Calculated properties

Q: What does a mean-field microkinetic model on r2SCAN+rVV10//rev-vdW-DF2 (worse than guessing on published processes) give for thermal (plasma-free) ALD of Pt on Pt(111), Pt(CH2CHCH2)2 + O3 chemistry (doses: 10 Pa for 2 s then 100 Pa for 10 s, with 5 s purges) (remark: this model missed its lab check; the precursor already loosens a ligand as it lands; the model has no sink for the precursor's carbon, so any that stays limits growth; saturation is unsure, as dense layers rebuild the surface; self-limited growth; growth that counts as self-limited may still rise with the dose)?
A: The net Pt gain per ALD cycle at a substrate temperature of 400 °C is 8.5 atoms/nm².

Q: What does HSE06 on r2SCAN geometries give for an O atom (bonded to 2 Ga and 1 Zn; 3.31 Å from the defect) at an O vacancy holding two H (charge 0; as two H on metals; the missing O was bonded to 2 Ga and 2 Zn; nearest metals Ga at 2.2 Å, Ga at 2.4 Å, Zn at 2.5 Å, Zn at 2.6 Å and Ga at 3.6 Å) in non-crystalline Ga-Zn oxide of metal composition Ga:Zn = 2:1 (remark: such values missed their lab check; a learned potential made the glass)?
A: The ¹⁷O quadrupole coupling constant (C_Q) is 5.04 MHz.

Q: What does LAK on r2SCAN geometries give for an O atom (bonded to 2 In and 1 Ga; 3.36 Å from the defect) at interstitial H (charge +1; as a hydroxyl; nearest metals Ga at 2.6 Å, Ga at 2.6 Å, Ga at 2.7 Å, Ga at 3.1 Å and In at 3.3 Å) in non-crystalline In-Ga oxide of metal composition In:Ga = 1:2 (remark: such values missed their lab check; a learned potential made the glass; includes a lasting rearrangement of the glass)?
A: The ¹⁷O quadrupole coupling constant (C_Q) is 5.01 MHz.

Task: estimate the r2SCAN result for the O-H pair (O(As)–H(i)) in GaAs (gallium arsenide) (charge 0, C3v symmetry, local vibrational mode: the 2nd highest of 4, shared by the defect's O and H, 2-fold degenerate) (remark: the cell may be too small).
Answer: fractional contribution of the defect's hydrogen atom to the kinetic energy of the mode 0.73 and fractional contribution of the defect's oxygen atom to the kinetic energy of the mode 0.21

Q: What does RPBE//rev-vdW-DF2 give for the reaction HCOOH* → HCOO* + H* on Ru(10-15) precovered with 0.6 p-cymene per nm² (1.69 nm² cell, cymene: p-cymene) (remark: the search may have missed a lower arrangement of the layer; any barrier to entering the layer is left out)?
A: The apparent activation energy relative to the gas-phase reactant is 0.22 eV.

Q: What does rev-vdW-DF2 give for AlCl3 adsorbed on Al-terminated γ-TiAl(110) precovered with 17.5 Al per nm² (supercell area of 1.37 nm²)?
A: The adsorption-induced work function change is 0.51 eV and the largest harmonic frequency of the adsorbed species is 509 1/cm.

Task: estimate the r2SCAN with semicore states result for an O atom (bonded to 1 In and 2 Ga at 1.85 to 2.22 Å) in non-crystalline In–Ga–Zn oxide with [In]:[Ga]:[Zn] = 1:2:1 (quenched sample no. 7, free of defects) (remark: such values missed their lab check; a learned potential made the glass).
Answer: ¹⁷O quadrupole coupling constant (C_Q) 5.62 MHz

Q: What does r2SCAN give for V(Zn)-mediated Sc(Zn) diffusion in ZnO (zinc oxide) (path: the lowest for long-range travel within one plane, charge -1) (remark: a rival form or path lies close; not checked against measurements)?
A: The energy barrier to migration with the cell volume changed hydrostatically by -1.5% is 1.271 eV, the energy barrier to migration with the cell volume changed hydrostatically by +1.5% is 1.184 eV, the migration barrier Em (ε_biaxial = -2%, (001) plane) is 1.156 eV, the migration barrier Em (ε_biaxial = +2%, (001) plane) is 1.271 eV, the lowest migration barrier over all orientations with uniaxial stress along [100] giving -1% strain is 1.202 eV and the lowest migration barrier over all orientations with uniaxial stress along [100] giving +1% strain is 1.229 eV.

Q: What does ωB97M-V/SMD//B3LYP-D4 give for cleavage of the SiF2-Si back bond (the Si-Si bond) by water with H3PO4 as helper on an edge of a ten-atom Si cluster capped with H, representing a Si(100) face, in aqueous solution (associative pathway, 3 additional explicit waters, etchant concentration 1 mol/L) (remark: this method missed its lab check)?
A: The gas-phase electronic component of the free-energy barrier at 25 °C is -10.0 kJ mol⁻¹, the solvation part of ΔG_act (continuum model, T = 25 °C) is 25.9 kJ mol⁻¹, the ZPE correction to the activation free energy at 25 °C is 2.7 kJ mol⁻¹, the thermal enthalpy term ΔH‡_therm of the Gibbs energy of activation at 25 °C is -0.9 kJ mol⁻¹ and the entropic barrier −TΔS‡ at 25 °C is 61.1 kJ mol⁻¹.

Task: estimate the transition-state theory with Eckart tunneling on r2SCAN-D4//ωB97X-D3(BJ) result for the protolytic elimination of CH4 from Al(CH3O)2(CH3) + CH3OH to form Al(CH3O)3 in the gas phase (remark: the same calculation in ωB97M-V missed its lab check on rates; overstated, as the saddle lies below the reactants).
Answer: log10 rate constant (cm3 molecule-1 s-1, 100 °C, high-P limit) -10.8, log10 rate constant (cm3 molecule-1 s-1, 200 °C, high-P limit) -11.6, log10 rate constant (cm3 molecule-1 s-1, 300 °C, high-P limit) -12.0 and log10 rate constant (cm3 molecule-1 s-1, 400 °C, high-P limit) -12.3

Task: estimate the HISS result for the F-vacancy pair (F(O)–V(O)) in α-aluminum oxide (R-3c, no. 167) (spin-polarized, total moment 1 μB at charge state +2 and 0 μB at charge state +1) (remark: the pair isn't bound at some charges; such values missed their lab check).
Answer: emission FWHM at 0 K for electron capture in charge state +2 0.77 eV and luminescence band width at 0 K for capture of a hole by the defect with charge +1 0.81 eV

Task: estimate the r2SCAN+rVV10//rev-vdW-DF2 result for Sc(Me-amd)3 adsorbed on Al/Sc-terminated Al3Sc(111) (Me-amd: N,N'-dimethylacetamidinate) (remark: the same calculation in rev-vdW-DF2 missed its lab check on binding energies).
Answer: harmonic Gibbs free energy of adsorption at 10 Pa and 300 °C -0.51 eV and harmonic Gibbs free energy of adsorption at 10 Pa and 400 °C -0.14 eV

Task: estimate the LDA result for the ZrSSe/HfSe2 heterobilayer (ZrSSe on top, ordered Se-Zr-S from the bottom) under interlayer sliding from AbC AcB to AbC BaC stacking (stacking sequence read from the bottom up, capital letters denote anions, lattice-matched by strain) (remark: not checked against measurements).
Answer: in-plane lattice constant 3.666 angstrom

Q: What does rev-vdW-DF2 give for the reaction Ti(C6H6)2(g) + 2 SiH3CH3(g) → TiSi2(s) + C6H6(g) + 4 C2H2(g) + 5 H2(g) (remark: this method missed its lab check, putting depositions too far uphill)?
A: The reaction energy from total electronic energies is 9.20 eV, the reaction free energy at 200 °C with each gas at 1 bar is 3.91 eV, the reaction free energy at 300 °C with each gas at 1 bar is 2.97 eV and the reaction free energy at 400 °C with each gas at 1 bar is 2.02 eV.

Q: What does HSE06 give for vacant N site near the junction of Si2N2O with the (001) surface of Si (0.4 Å from interface 1 in a-Si2N2O, coordinated by 3 Si) (remark: one site in one model; this method missed its lab check)?
A: The U_eff (q = 0) is -0.74 eV.

Q: What does LAK on r2SCAN geometries give for a Ga atom (bonded to 5 O at 1.87 to 2.07 Å) in amorphous Ga-Zn oxide (Ga:Zn = 5:1) (defect-free, quenched sample 5) (remark: such values missed their lab check; a learned potential made the glass)?
A: The C_Q (e²qQ/h) of ⁷¹Ga is -11.5 MHz.

Q: What does HSE06 give for the In-Mg pair (In(Ga)–Mg(Ga)) in GaN (gallium nitride) (0 charge state, S = 1/2, symmetry close to C1) (remark: may not be the lowest state of this charge; the cell is far too small for this state; sensitive to the k-mesh)?
A: The N↑ − N↓ summed over all Ga atoms is -0.08 electrons, the N↑ − N↓ summed over all In atoms is 0.00 electrons, the N↑ − N↓ summed over all Mg atoms is 0.00 electrons and the N↑ − N↓ summed over all N atoms is 1.08 electrons.

Q: What does HSE06 on r2SCAN geometries give for MgZnO2 (Pmc21) with In on 6.25% of the Zn sites (1.3×10²¹ cm⁻³) (ordered alloy, periodic array of neutral dopants, at the undoped r2SCAN lattice, no spin-orbit coupling) (remark: not checked against measurements)?
A: The EF − EC (rigid-band approximation, undoped host at the same electron concentration) is 1.103 eV and the DOS at the Fermi level in the rigid-band approximation (undoped host, same electron density) is 2.2e+21 per eV per cm³.

Task: estimate the optB86b-vdW result for bilayer MoSi2N4 with parallel layers, slid halfway from AbBcBbA BcCaCcB toward AbBcBbA CaAbAaC stacking (layers pressed together at 4 GPa, registry given from bottom to top, anions as capital letters) (remark: not checked against measurements).
Answer: energy (enthalpy) relative to AbBcBbA BcCaCcB stacking 25.35 meV per unit cell and interlayer separation measured between the facing planes of atoms 2.790 angstrom

Q: What does ωB97M-V/SMD//B3LYP-D4 give for the third transition state in the aqueous cleavage of the Ge-Ge bond of Ge(OH)2F-GeH3 (a cluster model of germanium) by F⁻ (3 further explicit waters, etchant at 1 mol/L, associative path; at this point: Ge-Ge breaks)?
A: The Wiberg index of the scissile Ge–Ge bond to the leaving group is 0.12, the IAO charge on the central Ge atom is 1.78 e and the leaving-germanium IAO charge is -0.36 e.

Task: estimate the r2SCAN result for a Zn atom (bonded to 4 O; 3.78 Å from the defect) at an O vacancy with one H 2.6 Å away (charge +1; as H on metal; the missing O was bonded to 1 In and 3 Zn; the metals nearest to the vacant site are Zn at 2.4 Å, Zn at 2.6 Å, Zn at 2.7 Å, In at 2.9 Å and Zn at 3.1 Å) in amorphous In-Zn oxide (In:Zn = 1:5) (remark: not checked against measurements; a learned potential made the glass; includes a lasting rearrangement of the glass; without the cell's charged background, about 0.2 eV higher per unit of positive charge; with the core hole its sign may differ).
Answer: Zn 1s binding energy shift without final-state effects, relative to the Zn average in the defect-free film -0.05 eV and ΔEB(Zn 1s, initial state) with respect to the same site in the defect-free cell -0.03 eV

Task: estimate the BEEF-vdW on rev-vdW-DF2 geometries result for an ordered monolayer of the phosphonic acid C12H24F3O3P (R-PO(OH)2 → RPO3H* + ½ H2, R = 12,12,12-trifluorododecyl) on bare NiAl(110) (remark: not checked against measurements; a small difference, which magnifies errors).
Answer: reaction energy per additional molecule as coverage goes from 2.89 to 3.46 nm⁻² (negative if favourable) -3.0 eV and reaction energy per additional molecule as coverage goes from 3.46 to 4.33 nm⁻² (negative if favourable) -3.0 eV

Task: estimate the r2SCAN result for an O atom (of a hydroxyl; neighbours Zn at 2.14 Å (which has 4 O), In at 2.24 Å (6 O), In at 2.38 Å (6 O); H at 0.988 Å; 0.99 Å from the defect) at interstitial H (charge -1; as a hydroxyl; nearest metals In at 2.6 Å, In at 2.6 Å, In at 2.8 Å, In at 2.9 Å and Zn at 2.9 Å) in amorphous In-Ga-Zn oxide (In:Ga:Zn = 10:1:1) (remark: not checked against measurements; a learned potential made the glass; metals trap two of the electrons, and in HSE06 such forms are almost never as stable as charge +1; includes a lasting rearrangement of the glass; without the cell's charged background, about 0.2 eV higher per unit of positive charge; with the core hole its sign may differ).
Answer: O 1s binding energy shift without final-state effects, relative to the O average in the defect-free film 0.59 eV and ΔEB(O 1s, initial state) with respect to the same site in the defect-free cell 0.49 eV

Task: estimate the r2SCAN+rVV10 with PBEsol's Born charges and ε∞ result for the 8-formula-unit perovskite BaTiO3 cell containing 1 In and 1 Ta in place of Ti atoms (Cm symmetry, lowest in energy of the configurations tested, zero-stress cell, axes apc ≤ bpc ≤ cpc, single domain at constant strain and 0 K) (remark: this method missed its lab check; seems to include a switch that may be irreversible; the cell is polar, so this may be a frozen ferroelectric's response).
Answer: effective k value along b over ±1 MV/cm 120, polarisation response to a 1 MV/cm field along b, in the less polarisable sense 4.43 μC/cm2, energy stored per unit volume in a 1 MV/cm field along the stiffer of the ±b directions 2.08 J/cm³, induced polarization ΔP at E = 1 MV/cm in the more polarizable sense of b 16.60 μC/cm2 and ESD at 1 MV/cm along b (softer bias polarity) 5.32 J/cm³